Simulation summary

- H-covered Si(110) surface, band of the Si-H stretch of SiH bonded to three Si (2 modes per cell) at the reacting site before the step H* + H* → H2(g) (at two bonded surface atoms (Si-H and Si-H)), in-plane cell area of 1.3 nm²: DFT-PBEsol (remark: not checked against measurements) infrared intensity per cell for polarization perpendicular to the surface 16 km/mol